First-principles data

Within PBE, TaNbO5 (Immm) (at 4.5 GPa) is found to have a longest distance from O to its first shell of neighbours of 2.190 Å and a change in volume of -2.063 %.
GeSi₂O₆ (C2) was studied in PBEsol (remark: doubtful), where its longest distance from O to its first shell of neighbours equals 1.760 Å.
SiO₂ (P1) (+1% biaxial strain in the (001) plane) was studied in PBEsol, where its longest distance from O to its first shell of neighbours equals 1.647 Å and its strain normal to the (001) plane equals -1.001 %.
Within PBEsol, C-type Lu₂Si₂O₇ (+1.2% uniaxial strain along [100]) is found to have a longest distance from O to its first shell of neighbours of 1.642 Å and a mean transverse strain of -0.408 %.
MnVO₂S₂ (Pm) (at 4 GPa) was studied in PBEsol, where its longest distance from O to its first shell of neighbours equals 1.926 Å and its change in volume equals -4.453 %.
Within LDA, BaPbZr₂O₆ (Pmm2) (+3% biaxial strain in the (001) plane) is found to have a longest distance from O to its first shell of neighbours of 2.146 Å and a strain normal to the (001) plane of -1.824 %.
Ti2N2O (Cmc21) was studied in PBEsol, where its longest distance from O to its first shell of neighbours equals 1.811 Å.
Zr3HfO8 (Pmm2) (+2% uniaxial strain along [001]) was studied in r2SCAN, where its longest distance from O to its first shell of neighbours equals 2.672 Å and its mean transverse strain equals -0.199 %.
Within PBEsol, Si₃CO₈ (C2) (-0.75% biaxial strain in the (001) plane) is found to have a longest distance from O to its first shell of neighbours of 1.622 Å and a strain normal to the (001) plane of 0.144 %.
Within PBEsol, In2PO5 (P-1) (-1.5% biaxial strain in the (001) plane) is found to have a longest distance from O to its first shell of neighbours of 2.246 Å and a strain normal to the (001) plane of 1.169 %.
Within PBE, FePO₄ (Cmcm) is found to have a longest distance from O to its first shell of neighbours of 1.572 Å.
Zn2InAl3O8 (Cm) (-1% uniaxial strain along [100]) was studied in PBE, where its longest distance from O to its first shell of neighbours equals 2.236 Å and its mean transverse strain equals 0.284 %.